Calculated properties

PBEsol run on Nb₄C₃N₂ (space group C2/m) (remark: doubtful: it includes the strain energy of another functional's geometry) finished: E_mix (ref. Nb₄N₅ and Nb₄C₅, both I4/m) = 9.097 meV/atom